Computed values

Calculations on Ga3Ni3Ru2FeMn3 in Imm2, orthorhombic with SCAN+rVV10 (remark: doubtful: it includes the strain energy of another functional's geometry) yield an enthalpy of mixing ΔH_mix from the F-43m end members MnRuNiGa and MnFeNiGa of -3.551 meV per atom. With HSE06, we obtain for Mn3Fe2RuNi3Ga3 in Imm2 (remark: doubtful) an enthalpy of mixing ΔH_mix from the F-43m end members MnRuNiGa and MnFeNiGa of 9.089 meV per atom.